Computed values

GaHSiSr (P3m1) was studied in DFT-PBEsol (remark: doubtful: two programs disagree under PBEsol), where its directionally averaged hole effective mass (harmonic mean) equals 0.406 m₀.